Simulation summary

[PBEsol] MgCd2Te3 in P3m1, -2.4% uniaxial strain along [11-20]: volume = 33.7 Å³/atom
[PBE+D3(BJ)] rhombohedral GaInS2 in R3m, in the InGaSe2 lattice: elastic constant C33 = 6.76 GPa, elastic constant C44 = 6.11 GPa
[PBE+D3(BJ)] CsPbClBr2 in P4/mmm: volume = 39.8 Å³/atom
[PBEsol] trigonal ZnCdSSe in P3m1: shear modulus (Hill average) = 21.70 GPa, Young's modulus (Hill average) = 58.37 GPa, elastic constant C11 = 92.47 GPa, elastic constant C12 = 50.06 GPa, elastic constant C13 = 42.50 GPa
[PBE] trigonal ScInCu2O4 in P-3m1 (remark: doubtful): hole mass (harmonic mean over directions) = 2.915 m_e
[LDA] B3 BeSe, -2% strain applied along the [110] axis: computed smallest direct gap = 4.298 eV [measured: unstrained BeSe (zincblende, F-43m): smallest direct gap = 5.5 eV (direct gap at zone centre)]
[GFN1-xTB (tight binding)] hexagonal MoSSe in P6_3mc, uniaxial [1-100] strain of +1.6%, laterally clamped (remark: doubtful: it relaxed to a cell whose proportions differ from the given one's by over 8%): hole mass (harmonic mean over directions) = 1.304 m_e, energy relative to the unstrained cell = 2.009 meV/atom, uniaxial stress, positive in tension = 2.073 GPa
[PET-OMat-S (machine-learned potential)] orthorhombic HfWO4 in Cmmm (remark: doubtful: it relaxed to a cell whose proportions differ from the given one's by over 8%; without LO-TO splitting): highest zone-center phonon = 737 cm-1